Relaxed structures from a DFT study of Ni(cyclo[C(CHCH3)CHCHCHCH]) adsorbed on Ni-terminated δ-Ni2Si(100) (axes b < a < c) precovered with 15.3 Si per nm²

They can include metastable forms and reference structures, such as a clean host or a free molecule. Learned potentials proposed many of the starting structures, and made any amorphous part.

A slab (C7H8Ni49Si40), relaxed in rev-vdW-DF2 with the first 32 atoms held:
104
Lattice="10.2355 0 0 -0.551 10.2207 0 0 0 27.5" pbc="T T F"
Ni 0.311 1.679 6
Ni 7.85 4.234 6
Ni 5.154 6.789 6
Ni 2.457 9.344 6
Ni 4.737 0.949 6.646
Ni 2.041 3.504 6.646
Ni 9.58 6.059 6.646
Ni 6.883 8.614 6.646
Si 9.008 0.055 6.872
Si 6.311 2.61 6.872
Si 3.615 5.165 6.872
Si 0.918 7.72 6.872
Si 2.542 1.332 7.232
Si -0.155 3.887 7.232
Si 7.384 6.443 7.232
Si 4.687 8.998 7.232
Ni 8.507 2.226 7.459
Ni 5.81 4.782 7.459
Ni 3.114 7.337 7.459
Ni 0.417 9.892 7.459
Ni 6.777 0.401 8.104
Ni 4.081 2.956 8.104
Ni 1.384 5.511 8.104
Ni 8.923 8.067 8.104
Ni 0.762 2.154 8.508
Ni 8.3 4.709 8.508
Ni 5.604 7.264 8.508
Ni 2.907 9.819 8.508
Ni 9.268 0.329 9.154
Ni 6.571 2.884 9.154
Ni 3.874 5.439 9.154
Ni 1.178 7.994 9.154
Si 5.001 1.228 9.285
Si 2.3 3.787 9.321
Si 9.841 6.335 9.295
Si 7.155 8.9 9.33
Si 8.779 2.5 9.687
Si 6.075 5.054 9.719
Si 3.375 7.623 9.707
Si 0.673 10.169 9.711
Ni 2.797 1.612 9.903
Ni 0.105 4.159 9.928
Ni 7.644 6.728 9.907
Ni 4.962 9.284 9.899
Ni 7.292 0.923 10.65
Ni 4.562 3.441 10.621
Ni 1.849 6.034 10.656
Ni 9.414 8.582 10.673
Ni 0.201 1.581 11.112
Ni 7.795 4.115 11.083
Ni 5.081 6.73 11.08
Ni 2.341 9.235 11.111
Ni 4.691 0.942 11.546
Ni 9.529 6.009 11.533
Ni 1.954 3.476 11.604
Ni 6.873 8.553 11.612
Si 3.552 5.09 11.938
Si 6.259 2.534 12.034
Si 2.46 1.292 12.123
Si 7.358 6.358 12.138
Si 0.827 7.632 12.085
Si 4.624 8.944 12.099
Si 8.39 10.205 12.065
Si 9.961 3.801 12.168
Ni 5.81 4.766 12.539
Ni 3.123 7.301 12.628
Ni 0.395 9.889 12.679
Ni 8.463 2.176 12.766
Ni 6.655 0.258 13.043
Ni 3.953 2.946 13.093
Ni 1.153 5.444 13.124
Ni 8.879 7.88 13.164
Si 2.425 9.294 13.768
Si 4.552 0.874 14.007
Si 4.94 6.568 13.971
Si 1.757 3.209 14.109
Si 6.663 8.347 14.1
Si 0.113 1.358 14.191
Si 7.63 3.98 14.168
Si 9.309 5.781 14.304
Si 2.439 6.733 14.74
Si 5.315 4.325 14.773
Si 0.028 9.193 14.887
Si 8.176 1.837 15.133
Si 6.46 0.141 15.319
Si 3.747 2.683 15.47
Si 1.047 4.989 15.549
Si 8.501 7.72 15.567
Ni 2.041 8.636 15.883
C 5.203 9.786 17.062
C 3.783 9.296 17.197
H 4.081 7.069 17.294
H 5.862 8.929 17.294
H 3.085 0.926 17.399
C 3.403 7.918 17.383
C 2.611 10.064 17.456
H 5.486 1.609 17.822
C 2.046 7.856 17.845
C 1.55 9.183 17.864
C 6.043 0.693 18.073
H 7.113 0.945 18.087
H 1.497 6.951 18.092
H 0.55 9.494 18.156
H 5.744 0.379 19.085

A slab (C7H8Ni49Si40), relaxed in rev-vdW-DF2 with the first 32 atoms held:
104
Lattice="10.2355 0 0 -0.551 10.2207 0 0 0 27.5" pbc="T T F"
Ni 0.311 1.679 6
Ni 7.85 4.234 6
Ni 5.154 6.789 6
Ni 2.457 9.344 6
Ni 4.737 0.949 6.646
Ni 2.041 3.504 6.646
Ni 9.58 6.059 6.646
Ni 6.883 8.614 6.646
Si 9.008 0.055 6.872
Si 6.311 2.61 6.872
Si 3.615 5.165 6.872
Si 0.918 7.72 6.872
Si 2.542 1.332 7.232
Si -0.155 3.887 7.232
Si 7.384 6.443 7.232
Si 4.687 8.998 7.232
Ni 8.507 2.226 7.459
Ni 5.81 4.782 7.459
Ni 3.114 7.337 7.459
Ni 0.417 9.892 7.459
Ni 6.777 0.401 8.104
Ni 4.081 2.956 8.104
Ni 1.384 5.511 8.104
Ni 8.923 8.067 8.104
Ni 0.762 2.154 8.508
Ni 8.3 4.709 8.508
Ni 5.604 7.264 8.508
Ni 2.907 9.819 8.508
Ni 9.268 0.329 9.154
Ni 6.571 2.884 9.154
Ni 3.874 5.439 9.154
Ni 1.178 7.994 9.154
Si 5.005 1.231 9.33
Si 2.301 3.785 9.287
Si 9.848 6.341 9.318
Si 7.153 8.891 9.295
Si 8.785 2.486 9.7
Si 6.054 5.058 9.739
Si 3.365 7.635 9.684
Si 0.681 10.166 9.697
Ni 2.795 1.597 9.901
Ni 0.108 4.165 9.908
Ni 7.65 6.718 9.899
Ni 4.955 9.284 9.916
Ni 7.296 0.883 10.649
Ni 4.504 3.44 10.608
Ni 1.889 6.043 10.671
Ni 9.427 8.615 10.679
Ni 7.82 4.141 11.016
Ni 4.98 6.73 11.12
Ni 0.192 1.518 11.161
Ni 2.3 9.197 11.221
Ni 1.973 3.467 11.535
Ni 4.649 0.888 11.621
Ni 9.505 5.967 11.561
Ni 6.887 8.553 11.56
Si 6.221 2.502 11.922
Si 0.821 7.595 12.049
Si 2.434 1.292 12.122
Si 9.998 3.776 12.136
Si 3.504 5.093 12.075
Si 7.293 6.368 12.129
Si 4.605 8.873 12.102
Si 8.372 10.191 12.124
Ni 5.815 4.685 12.407
Ni 8.378 2.257 12.67
Ni 3.077 7.258 12.919
Ni 0.344 9.926 12.901
Ni 6.664 0.225 13.068
Ni 3.92 2.943 13.09
Ni 1.229 5.383 13.095
Ni 8.908 7.852 13.099
Si 2.433 9.399 13.669
Si 0.107 1.615 13.849
Si 5.117 6.534 13.775
Si 6.824 8.38 14.046
Si 1.78 3.312 14.134
Si 7.503 3.973 14.114
Si 4.624 0.966 14.153
Si 9.174 5.706 14.162
Ni 4.564 8.78 14.46
Si 5.233 4.357 14.727
Si 0.195 8.557 14.735
Si 1.965 6.953 14.98
Si 8.384 1.998 15.124
Si 6.709 0.349 15.335
Si 3.691 2.712 15.527
Si 0.753 4.988 15.522
Si 8.451 7.604 15.592
H 5.258 7.236 16.473
C 4.397 7.907 16.47
C 3.006 7.394 16.639
C 4.452 9.219 16.968
C 5.702 10.028 17.123
H 2.951 6.44 17.188
C 2.287 8.525 17.268
H 6.522 9.351 17.428
C 3.123 9.599 17.399
H 1.231 8.5 17.539
H 3.397 0.362 17.773
H 5.413 1.721 17.782
C 6.167 0.984 18.097
H 7.133 1.505 18.16
H 5.904 0.633 19.108

A slab (C7H8Ni49Si40), relaxed in rev-vdW-DF2 with the first 32 atoms held:
104
Lattice="10.2355 0 0 -0.551 10.2207 0 0 0 27.5" pbc="T T F"
Ni 0.311 1.679 6
Ni 7.85 4.234 6
Ni 5.154 6.789 6
Ni 2.457 9.344 6
Ni 4.737 0.949 6.646
Ni 2.041 3.504 6.646
Ni 9.58 6.059 6.646
Ni 6.883 8.614 6.646
Si 9.008 0.055 6.872
Si 6.311 2.61 6.872
Si 3.615 5.165 6.872
Si 0.918 7.72 6.872
Si 2.542 1.332 7.232
Si -0.155 3.887 7.232
Si 7.384 6.443 7.232
Si 4.687 8.998 7.232
Ni 8.507 2.226 7.459
Ni 5.81 4.782 7.459
Ni 3.114 7.337 7.459
Ni 0.417 9.892 7.459
Ni 6.777 0.401 8.104
Ni 4.081 2.956 8.104
Ni 1.384 5.511 8.104
Ni 8.923 8.067 8.104
Ni 0.762 2.154 8.508
Ni 8.3 4.709 8.508
Ni 5.604 7.264 8.508
Ni 2.907 9.819 8.508
Ni 9.268 0.329 9.154
Ni 6.571 2.884 9.154
Ni 3.874 5.439 9.154
Ni 1.178 7.994 9.154
Si 5.005 1.221 9.296
Si 2.306 3.787 9.312
Si 9.834 6.336 9.29
Si 7.15 8.892 9.35
Si 8.77 2.499 9.71
Si 6.062 5.064 9.715
Si 3.379 7.614 9.695
Si 0.69 10.173 9.713
Ni 2.815 1.619 9.894
Ni 0.115 4.163 9.901
Ni 7.634 6.72 9.934
Ni 4.956 9.272 9.925
Ni 4.547 3.467 10.645
Ni 9.409 8.571 10.592
Ni 7.257 0.898 10.653
Ni 1.87 6.03 10.661
Ni 0.257 1.616 11.079
Ni 7.778 4.163 11.063
Ni 5.059 6.735 11.093
Ni 2.411 9.259 11.066
Ni 9.536 6.018 11.528
Ni 4.745 0.929 11.577
Ni 2.001 3.5 11.601
Ni 6.856 8.545 11.646
Si 6.258 2.567 11.997
Si 3.552 5.121 12.014
Si 0.858 7.653 12.032
Si 8.407 10.198 11.979
Si 2.534 1.305 12.116
Si 10.005 3.838 12.122
Si 7.341 6.365 12.179
Si 4.632 8.949 12.152
Ni 0.45 9.911 12.548
Ni 8.485 2.21 12.58
Ni 5.788 4.779 12.596
Ni 3.103 7.335 12.678
Ni 8.928 7.927 13.028
Ni 3.999 2.889 13.125
Ni 1.158 5.468 13.139
Ni 6.74 0.237 13.17
Si 2.356 9.251 13.905
Si 0.081 1.459 13.995
Si 4.582 0.785 14.091
Si 1.8 3.217 14.067
Si 7.585 3.983 14.086
Si 4.819 6.539 14.161
Si 6.525 8.308 14.249
Si 9.291 5.741 14.283
Si -0.134 9.336 14.634
Si 8.02 1.687 14.812
Si 5.294 4.273 14.83
Si 2.405 6.785 14.836
Si 8.515 7.726 15.389
Si 3.719 2.601 15.508
Si 1.034 4.958 15.514
Si 6.403 0.066 15.557
Ni 1.55 8.593 15.94
H 0.483 0.396 17.265
C 8.883 7.93 17.322
C 0.555 9.738 17.427
C 0.062 8.375 17.55
H 8.2 8.748 17.612
H 3.15 0.415 17.676
H 9.104 5.789 17.718
C 1.963 9.754 17.677
C 1.197 7.571 17.821
H 7.443 6.39 17.881
H 1.197 6.492 17.942
C 2.37 8.411 17.891
C 8.499 6.643 18.059
H 3.38 8.072 18.108
H 8.647 6.757 19.145

A slab (C7H8Ni49Si40), relaxed in rev-vdW-DF2 with the first 32 atoms held:
104
Lattice="10.2355 0 0 -0.551 10.2207 0 0 0 27.5" pbc="T T F"
Ni 0.311 1.679 6
Ni 7.85 4.234 6
Ni 5.154 6.789 6
Ni 2.457 9.344 6
Ni 4.737 0.949 6.646
Ni 2.041 3.504 6.646
Ni 9.58 6.059 6.646
Ni 6.883 8.614 6.646
Si 9.008 0.055 6.872
Si 6.311 2.61 6.872
Si 3.615 5.165 6.872
Si 0.918 7.72 6.872
Si 2.542 1.332 7.232
Si -0.155 3.887 7.232
Si 7.384 6.443 7.232
Si 4.687 8.998 7.232
Ni 8.507 2.226 7.459
Ni 5.81 4.782 7.459
Ni 3.114 7.337 7.459
Ni 0.417 9.892 7.459
Ni 6.777 0.401 8.104
Ni 4.081 2.956 8.104
Ni 1.384 5.511 8.104
Ni 8.923 8.067 8.104
Ni 0.762 2.154 8.508
Ni 8.3 4.709 8.508
Ni 5.604 7.264 8.508
Ni 2.907 9.819 8.508
Ni 9.268 0.329 9.154
Ni 6.571 2.884 9.154
Ni 3.874 5.439 9.154
Ni 1.178 7.994 9.154
Si 5.012 1.234 9.335
Si 2.305 3.801 9.323
Si 9.848 6.344 9.327
Si 7.159 8.889 9.315
Si 8.761 2.49 9.728
Si 6.059 5.076 9.689
Si 3.378 7.616 9.699
Si 0.695 10.154 9.694
Ni 2.815 1.623 9.884
Ni 0.104 4.164 9.911
Ni 7.647 6.717 9.924
Ni 4.951 9.265 9.901
Ni 7.231 0.867 10.628
Ni 4.547 3.511 10.646
Ni 1.887 6.055 10.644
Ni 9.443 8.568 10.711
Ni 7.725 4.172 11.042
Ni 0.22 1.513 11.095
Ni 5 6.646 11.172
Ni 2.291 9.136 11.219
Ni 4.653 0.825 11.609
Ni 1.926 3.467 11.585
Ni 9.498 5.969 11.562
Ni 6.877 8.51 11.581
Si 2.396 1.225 12.047
Si 6.185 2.497 11.975
Si 8.367 10.173 12.041
Si 9.951 3.797 12.139
Si 3.508 5.073 12.114
Si 4.68 8.872 12.114
Si 7.262 6.293 12.152
Si 0.803 7.579 12.164
Ni 8.403 2.22 12.498
Ni 5.809 4.643 12.742
Ni 0.306 9.872 12.824
Ni 3.171 7.304 12.898
Ni 3.889 2.801 12.992
Ni 1.224 5.438 13.041
Ni 6.752 0.242 13.113
Ni 8.813 7.753 13.178
Si 2.511 9.408 13.629
Si -0.026 1.529 13.898
Si 5.074 6.579 13.916
Si 1.76 3.222 13.98
Si 4.706 0.87 14.13
Si 7.501 3.894 14.241
Si 6.707 8.348 14.152
Si 9.209 5.604 14.38
Si 8.004 1.641 14.787
Si 1.908 7.03 14.751
Si 0.116 8.608 14.813
Ni 1.657 0.42 15.062
Si 5.442 4.624 15.21
Si 3.828 2.872 15.267
Si 1.04 4.97 15.427
Si 5.914 10.203 15.539
Si 8.43 7.528 15.65
C 2.662 0.808 16.848
C 2.984 2.283 16.939
H 3.436 0.048 16.969
C 1.292 0.633 17.122
C 1.649 2.922 17.242
C 0.698 1.942 17.327
C 1.371 4.378 17.287
H 3.412 5.169 17.433
H 0.267 9.92 17.427
H 9.871 2.113 17.503
H 3.744 2.486 17.718
H 0.395 4.539 17.775
C 2.447 5.233 17.961
H 2.156 6.293 17.979
H 2.603 4.898 18.999

A slab (C7H8Ni49Si40), relaxed in rev-vdW-DF2 with the first 32 atoms held:
104
Lattice="10.2355 0 0 -0.551 10.2207 0 0 0 27.5" pbc="T T F"
Ni 0.311 1.679 6
Ni 7.85 4.234 6
Ni 5.154 6.789 6
Ni 2.457 9.344 6
Ni 4.737 0.949 6.646
Ni 2.041 3.504 6.646
Ni 9.58 6.059 6.646
Ni 6.883 8.614 6.646
Si 9.008 0.055 6.872
Si 6.311 2.61 6.872
Si 3.615 5.165 6.872
Si 0.918 7.72 6.872
Si 2.542 1.332 7.232
Si -0.155 3.887 7.232
Si 7.384 6.443 7.232
Si 4.687 8.998 7.232
Ni 8.507 2.226 7.459
Ni 5.81 4.782 7.459
Ni 3.114 7.337 7.459
Ni 0.417 9.892 7.459
Ni 6.777 0.401 8.104
Ni 4.081 2.956 8.104
Ni 1.384 5.511 8.104
Ni 8.923 8.067 8.104
Ni 0.762 2.154 8.508
Ni 8.3 4.709 8.508
Ni 5.604 7.264 8.508
Ni 2.907 9.819 8.508
Ni 9.268 0.329 9.154
Ni 6.571 2.884 9.154
Ni 3.874 5.439 9.154
Ni 1.178 7.994 9.154
Si 5.003 1.228 9.334
Si 2.305 3.782 9.286
Si 9.851 6.341 9.304
Si 7.149 8.894 9.301
Si 8.776 2.484 9.735
Si 6.053 5.073 9.706
Si 3.37 7.621 9.697
Si 0.686 10.159 9.692
Ni 2.801 1.597 9.918
Ni 0.112 4.168 9.894
Ni 7.654 6.726 9.884
Ni 4.939 9.268 9.92
Ni 7.257 0.846 10.614
Ni 4.517 3.476 10.626
Ni 1.888 6.051 10.678
Ni 9.438 8.592 10.679
Ni 7.783 4.197 11.011
Ni 0.238 1.505 11.136
Ni 4.999 6.695 11.162
Ni 2.303 9.201 11.192
Ni 1.986 3.454 11.529
Ni 4.646 0.867 11.619
Ni 9.537 5.977 11.552
Ni 6.865 8.552 11.567
Si 6.211 2.505 11.874
Si 2.432 1.282 12.143
Si 10.028 3.796 12.123
Si 3.506 5.08 12.084
Si 7.326 6.365 12.094
Si 0.826 7.6 12.085
Si 4.64 8.895 12.14
Si 8.377 10.175 12.083
Ni 8.418 2.248 12.45
Ni 5.852 4.691 12.545
Ni 3.105 7.303 12.895
Ni 0.353 9.897 12.881
Ni 6.69 0.299 13.104
Ni 3.949 2.904 13.099
Ni 1.289 5.36 13.098
Ni 8.855 7.855 13.113
Si 5.124 6.646 13.724
Si 2.467 9.386 13.657
Si 0.03 1.556 13.848
Si 7.596 3.904 14
Si 9.234 5.686 14.131
Si 6.736 8.424 14.104
Si 4.602 0.885 14.233
Si 1.723 3.245 14.155
Si 8.052 1.66 14.738
Si 5.188 4.318 14.652
Si 0.238 8.508 14.719
Si 2.116 6.979 15.017
Si 6.491 0.044 15.529
Si 3.572 2.638 15.548
Si 0.835 5.043 15.501
Si 8.477 7.576 15.568
H 4.074 8.067 16.132
Ni 4.426 4.39 16.635
C 3.236 7.481 16.553
H 2.134 9.332 16.978
H 6.033 6.706 17.099
C 3.822 6.327 17.311
C 5.232 6.101 17.524
C 2.43 8.402 17.489
H 1.516 7.908 17.854
H 2.057 5.196 18.124
C 3.135 5.315 18.054
C 5.401 4.993 18.412
H 3.039 8.678 18.364
C 4.106 4.495 18.726
H 6.35 4.593 18.76
H 3.881 3.65 19.37
